Calculated properties

When Fe substituting for Ni (FeNi) in NiO (#139) (+2.4% equibiaxial strain parallel to (001), Fe doping level 12.5%) is calculated with GGA-PBE (remark: not the ground state), the electronic DOS in a window of about ±0.4 eV centered on the Fermi energy is 0.661 states/eV per atom, the DOS spin polarization near E<sub>F</sub> is -43.76 %, the net spin magnetisation per cell is 17.47 Bohr magnetons and the highest spin magnetic moment among all atomic sites is 3.842 Bohr magnetons.
When Cl substituting for S (ClS) in Zr<sub>2</sub>N<sub>2</sub>S (#12) (1-in-7 doping, with +2.4% equibiaxial strain parallel to (11-20)) is calculated with GGA-PBEsol, the substitution energy is 0.15 eV.